Computed values

| Formula | System | Method | Lowest Wiberg bond order from Ge to the ligand's phenolic O | Highest Wiberg bond order from Ge to the ligand's phenolic O | Wiberg bond order from Ge to hydroxide | Wiberg bond order from Ge to water |
|---|---|---|---|---|---|---|
| aqueous [Ge(C6H4O2)2(OH)(H2O)]⁻ | octahedral, singlet, ligand bound by 4 phenolic O; ligand, in any protonation state: catecholate | ωB97M-V/SMD//B3LYP-D4 with no outer waters | 0.54 | 0.56 | 0.66 | 0.28 |